DFT results

With LC-ωPBE-D3(BJ)/SMD//B3LYP-D4, we obtain for the rupture of the Si–O bond in the SiF$_2$-O moiety of the SiF$_2$O(SiH$_2$O) ring (a cluster mimicking strained SiO$_2$) by H$_3$PO$_4$ in aqueous medium (1 M etchant, 3 more waters treated explicitly, associative channel, distinct from the lowest-lying path found) (remark: this method missed its lab check; rough, as a constrained structure stands in for a saddle) an activation free energy at 25 °C (largest rise from the reactants or any earlier minimum) of 35.8 kJ mol⁻¹. With r²SCAN with a full core hole, we obtain for the O atom (of those within 4 Å) whose 1s level changes most at an O vacancy (charge 0) in amorphous Ga-Zn oxide (Ga:Zn = 1:2) (remark: such values missed their lab check; a learned potential made the glass; some sites include a lasting rearrangement of the glass) a ⟨ΔE$_{centroid}$⟩ (O K-edge XAS, same atom with defect minus without, mean over the 5 sites bonded to 1 Ga and 3 Zn) of -0.02 eV and a centroid shift of the O K-edge X-ray absorption, same atom with versus without the defect, mean over 8 sites bonded to 4 Zn of -0.01 eV. Calculations on Au$_{\mathrm{i}}$ diffusion in TaN in P-62m with RPBE on r²SCAN geometries (remark: not checked against measurements; may not be converged with the cell's size) yield a highest saddle-point energy along the Au diffusion path relative to bulk Au of 12.16 eV. Calculations on the reaction SiH2I2* → SiH2I* + I* on Si-terminated NiSi2(111) precovered with 5.2 CH2CHCH2 per nm² (1.15 nm² cell) with rev-vdW-DF2 (remark: this method missed its lab check on clean surfaces' barriers; the layer has a lower arrangement that the search missed; the barrier may be too high, as the path starts above the reactants' lowest state; the surface itself rearranges; the layer rearranges into a higher form than its reference, and a lower one may exist; the search may have missed a lower arrangement of the layer; only an estimate, as no saddle converged) yield a transition-state energy referenced to the vapour-phase reactant of 1.23 eV. Calculations on the gas-phase protonolysis TS for VOCl$_3$ + H$_2$O$_2$ → VO(OOH)Cl$_2$ + HCl (on the singlet potential energy surface) with ωB97X-D3(BJ) yield an interatomic distance R(V-Cl) of the cleaving bond of 2.57 Å, a Mayer bond order for the V-Cl bond being cleaved of 0.57, an interatomic distance R(H-O) of the cleaving bond of 1.32 Å, a Mayer bond order for the H-O bond being cleaved of 0.31, a r(V–O) for the bond being formed of 1.95 Å and a Mayer bond order of the developing vanadium–oxygen bond of 0.81. Calculations on B on Si's site with added H near the interface of pseudomorphic Si0.75Ge0.25 on Si(001) (within Si$_{0.75}$Ge$_{0.25}$, 3.4 Å from interface no. 1) with TASK (remark: one site in one model; one charge is only metastable; the passivant doesn't stay bonded at the defect; the same calculation in HSE06 missed its lab check) yield an E$_t$ − E$_v$ (0/-2), Si$_{0.75}$Ge$_{0.25}$ of 0.92 eV. Calculations on an isolated 0.7 nm thick (112) slab of Al$_3$Hf in I4/mmm (D0₂₂ (tI8) structure, thickness 3 atomic layers) with PBEsol on rescaled r²SCAN geometries yield a DOS at E$_F$ of 0.682 states/(eV atom). Calculations on the chlorine-yttrium pair (Cl$_{\mathrm{O}}$–Y$_{\mathrm{Zr}}$) in monoclinic ZrO$_2$ in P2$_1$/c (charge -1, spin 1/2, on the O site with 3 Zr at a mean 2.09 Å, about C1 symmetry, nucleus: Zr with 7 O at 2.00 to 2.34 Å, 3.29 Å from the atom with the most spin) with HSE06 (remark: hardly checked against measurements for such a metal; much of the isotropic part may be the PAW potential's error; the isotropic part is numerically unsure by about 3 MHz; the orbital term is left out, and may be large; the isotropic part lacks core polarization) yield a ⁹¹Zr hyperfine interaction tensor eigenvalue closest to zero of 3.29 MHz, a ⁹¹Zr principal hyperfine coupling constant of intermediate magnitude of 4.35 MHz and a ⁹¹Zr principal hyperfine coupling constant of largest magnitude of 5.36 MHz. With RPBE at r²SCAN's lattice, we obtain for the nitrogen-oxygen pair (N$_{\mathrm{C}}$–O$_{\mathrm{C}}$) in 4H-SiC in P6$_3$mc (4H host, C1-symmetric defect of net charge -1) a ⟨d(O–Si)⟩ over 2 Si neighbors of the defect O of 1.673 Å and a ⟨d(N–Si)⟩ over 3 Si neighbors of the defect N of 1.776 Å. Calculations on an ordered monolayer of the thiol C8H18S (R-SH → RS* + ½ H2, R = octyl) on uncoated W$_2$N(001) in the tetragonal β-Mo$_2$N structure type with BEEF-vdW on rev-vdW-DF2 geometries (remark: this kind of calculation missed its lab check) yield an energetically most favourable coverage on a per-molecule basis, of 3.64 and 5.46 of 3.64 molecules/nm². With PBE0-D3(BJ)//ωB97X-D3(BJ), we obtain for gaseous Co(CF3)(CO)3 (name: tricarbonyl(trifluoromethyl)cobalt) (remark: not checked against measurements; a ground state's spin is unsure) an AIE of 7.84 eV and a vertical EA of 1.57 eV. With PBEsol, we obtain for a supported In_2 cluster on a single layer of MoSe$_2$ (lowest-energy structure found, unreacted with the surface) (remark: the same calculation in r2SCAN+rVV10 missed its lab check) an E$_b$ = [n E$_{adatom}$/slab − E$_{cluster}$/slab − (n − 1) E$_{slab}$]/n of 0.18 eV, a detachment energy of one atom to an isolated adatom of 0.37 eV and a cohesive energy per atom of the adsorbed cluster, including its bonding to the surface, vs. free atoms (positive = bound) of 1.39 eV.